Crystal; Symmetry; Case; Theory; Distance from the Mn atom to its nearest neighbour, C (charge +1) [Å]; Displacement of the Mn atom from the lattice site (charge +1) [Å]; Distance from the Mn atom to its nearest neighbour, C (charge 0) [Å]; Displacement of the Mn atom from the lattice site (charge 0) [Å]; Distance from the Mn atom to its nearest neighbour, C (charge -1) [Å]; Displacement of the Mn atom from the lattice site (charge -1) [Å]
3C-SiC; F-43m; Mn on Si's site; DD-RSH-CAM; 2.01; 0.01; 2.02; 0.02; 2.05; 0.00